First-principles data

* α-cristobalite SiO2(101) with 4.9 single silanols per nm², band of the bend of OH bonded to Si (mixed with the Si-O stretch of OH bonded to Si; 2 modes per cell) at the reacting site before the step O-HfBr3* + NH3 → O-HfBr2(NH2)* + HBr (earlier: HfBr4 binds at O-H and loses Br as HBr), 1.6 nm² cell: rev-vdW-DF2 (remark: such values missed their lab check in r2SCAN+rVV10) intensity-weighted average harmonic wavenumber 878 cm⁻¹
* amorphous In-Ga mixed oxide with a molar In-to-Ga ratio of 1:2, O atom (bonded to 2 In and 1 Ga; 2.75 Å from the defect) at an O vacancy holding one H (charge +1; as H on metal; the missing O was bonded to 2 In and 1 Ga; nearest metals Ga at 1.7 Å, In at 2.1 Å, In at 2.3 Å, Ga at 3.4 Å and Ga at 3.5 Å): HSE06 on r²SCAN geometries (remark: such values missed their lab check; a learned potential made the glass) oxygen-17 quadrupolar coupling C_Q 6.16 MHz